r²SCAN run on tetragonal BaAl2S4 (I422) (remark: doubtful) finished: hole mass (harmonic mean over directions) = 1.793 m_e
AK13 run on Y4N2SSe2 (C2/m) finished: hole mass (harmonic mean over directions) = 0.912 m_e